{"formula": "Sn3Ge3Se4Te2", "sg": "Cm, no. 8", "xc": "PBEsol", "formation energy from the elements [eV per atom]": -0.28}
{"formula": "PtNbSe4", "sg": "P2/m, no. 10", "xc": "vdW-DF-cx", "lowest zone-center optical phonon frequency (negative if imaginary) [cm^-1]": -128.0}
{"formula": "MgCd4TeS4", "sg": "Imm2, no. 44", "xc": "r2SCAN+D3(BJ)", "electron effective mass [m_0]": 0.17}
{"formula": "Ge4TeSe7", "sg": "P3m1", "xc": "LDA", "volume [Å³/atom]": 22.5}
{"formula": "Sc2Co3Ir3B4", "sg": "Cmmm, no. 65", "xc": "WC", "computed electronic band gap [eV]": 0.00}
{"formula": "ScHfCu2", "sg": "I4/mmm, no. 139", "xc": "vdW-DF3-opt2", "computed electronic band gap [eV]": 0.00}
{"formula": "In4AlP5", "sg": "R3m, no. 160", "xc": "PBEsol", "lowest zone-center optical phonon frequency (negative if imaginary) [cm^-1]": 39.42}
{"formula": "copper zinc tin sulphide (Cu2ZnSnS4)", "sg": "I-4, no. 82", "xc": "HSE06", "computed minimum vertical band gap [eV]": 1.307}
{"formula": "KLiPdO2", "sg": "C2/m", "xc": "HSE06", "remark": "without LO-TO splitting", "top zone-centre optical mode [cm^-1]": 606}
{"formula": "ZrZnIn2", "sg": "P4/mmm", "xc": "HSE06", "volume [Å³/atom]": 20.1}
{"formula": "ZnCd4S2Se3", "sg": "R3m, no. 160", "xc": "HSE06", "lowest zone-center optical phonon frequency (negative if imaginary) [cm^-1]": 27.27}
{"formula": "Hg2ZnSe3", "sg": "Cm", "xc": "r2SCAN", "volume [Å³/atom]": 27.2}